DFT results

GeSSe (space group P3m1), two-dimensional (2D) nanosheet, 1 layer
functional: r2SCAN+D3(BJ)
mean NN distance: 2.465 Å
separation of the outermost nuclei along the surface normal: 2.869 Å
length of lattice vector a: 3.500 Å

ilmenite-type LiNbO3 (space group R-3), Na substituting for Li, 1 in 8
functional: PBE
ΔE_sub: 0.41 eV

CdSe, (110)-oriented film, about 9 Å thick
functional: PBEsol
calculated E_gap: 1.35 eV

InGaSe2 (space group P3m1)
functional: r2SCAN+D3(BJ)
calculated largest Eg near the Fermi energy: 0.932 eV
calculated energy gap between occupied and unoccupied states: 0.932 eV

SnNbS4 (space group P2/m), two-dimensional (2D) nanosheet, 2 layers
functional: r2SCAN+D3(BJ)
density of electronic states g(E) within roughly 0.2 eV on either side of the Fermi level: 0.423 states/eV per atom

SiO2 (space group P1), Al on the Si site (Al_{Si}) (site 1 of 4), 1 in 8
functional: PBEsol
length of lattice vector a: 4.947 Å
b lattice parameter: 7.156 Å
cell length c: 7.166 Å
average distance from the dopant site to its 4 nearest neighbors: 1.744 Å
relative variation of the volume per atom: 2.311 %

NbTa2CN2 (space group Amm2)
functional: PBEsol
density of electronic states g(E) within roughly 0.2 eV on either side of the Fermi level: 0.232 states/eV per atom

trigonal Te, (0001) surface, 9.9 Å film
functional: PBEsol
remark: doubtful: it includes the strain energy of another functional's geometry
γ_surf: 0.40 J m-2

GaBP2 (space group P3m1)
functional: PBEsol
E_form: -0.15 eV per atom

CdSiP2 (space group R3m), (11-20) surface, 5.9 Å film
functional: revPBE
remark: doubtful: it includes the strain energy of another functional's geometry
γ_surf: 0.30 J m-2

cuprite Cu2O, F on the O site (F_{O}), 1 in 8
functional: PBE
remark: doubtful
ΔE_sub: 0.99 eV

CaSrBr2Cl2 (space group R3m)
functional: MACE-MPA-0 (machine-learned potential)
remark: doubtful: the cell and its end members may not have kept one structure
enthalpy of mixing ΔH_mix from the R-3m end members SrCaCl4 and SrCaBr4: 9.965 meV/atom

ThPt2Si2 (space group Immm), neutral N interstitial, under -1.2% of biaxial strain in the (100) plane, 25-atom cell, from the pure elements
functional: PBEsol
ΔEf: 0.85 eV

Pt2TiS2Se4 (space group Cm)
functional: r2SCAN+D3(BJ)
volume: 20.9 Å3/atom

Al4TeSeSO, two-dimensional (2D) nanosheet
functional: PBEsol
remark: doubtful
conduction band minimum below the vacuum level: 4.25 eV

α-cristobalite-like CO2 (space group P41212), (001) surface, 7.0 Å film
functional: r2SCAN
conduction band minimum below the vacuum level: 3.56 eV

MoWS2Se2 (space group Pm)
functional: SevenNet-l3i5+D3(BJ) (machine-learned potential)
volume: 18.6 Å3/atom

GeTiO3, sheet
functional: HSE06
calculated E_gap: 2.79 eV

epsilon-SnAg3 (space group Pmmn), (100) surface, 9.5 Å film
functional: AM05
density of electronic states g(E) within roughly 0.2 eV on either side of the Fermi level: 0.264 states/eV per atom

InZnScO4 (space group R3m), (11-20) surface, 5.2 Å film
functional: LDA
E_vac − E_VBM: 5.76 eV

In2SeS (space group Pmn21), (100) surface, 4.1 Å film
functional: PBE
mean NN distance: 2.553 Å
distance between the top and bottom atomic planes of the slab: 3.184 Å
closest atom–atom distance: 2.483 Å

NbMoS2Se2 (space group P-6m2)
functional: PBE+D3(BJ)
length of lattice vector a: 3.275 Å
cell length c: 12.33 Å

Sn2Ge2SeTe3 (space group Pm)
functional: rev-vdW-DF2
E_form: -0.21 eV per atom

In (space group Im-3m), (110) surface, 7.9 Å film
functional: LDA
remark: doubtful: it includes the strain energy of another functional's geometry
γ_surf: 0.45 J m-2
lab value: In (phase not stated): mean surface energy = 0.674 J/m² (high temperature, printed temperature unit doubtful)

HfSe2 (space group P-3m1), As substituting for Se, under -0.5% of biaxial strain in the (0001) plane, 1 in 18
functional: PBE+D3(BJ)
remark: doubtful
cell spin magnetic moment: 0.275 μ_B
maximum site-projected spin moment: 0.026 μ_B

Be3Zn3S4Se2 (space group Cm), (010) surface, 5.6 Å film
functional: PBEsol
E_vac − E_VBM: 6.27 eV

2H-SnS2 (space group P-3m1), two-dimensional (2D) nanosheet, 4 layers
functional: PBE+D3(BJ)
conduction band minimum below the vacuum level: 5.20 eV
lab value: SnS2 (P-3m1): electron affinity = 4.16 eV (single crystal, 300 K, slight surface contamination, possible band bending, XPS and IPES)

TaSiC2 (space group R3m), (11-20) surface, 6.4 Å film
functional: PBE
remark: doubtful: it includes the strain energy of another functional's geometry
γ_surf: 1.97 J m-2

rocksalt ZrC, (001) surface, 11.7 Å film
functional: PBEsol
work function: 4.20 eV
lab value: ZrC (Fm-3m): work function = 3.94 eV (thermionic emission)

Ga2GeSiO7 (space group Cm), (010) surface, 12.4 Å film
functional: PBEsol
γ_surf: 1.03 J m-2

Bi2O2BrCl (space group Imma), two-dimensional (2D) nanosheet, 2 layers
functional: PBE+D3(BJ)
energy of cleavage: 0.36 J m-2

CsCNS (space group Pnma), (100) surface, 4.0 Å film
functional: rev-vdW-DF2
remark: doubtful: it includes the strain energy of another functional's geometry
γ_surf: 0.22 J m-2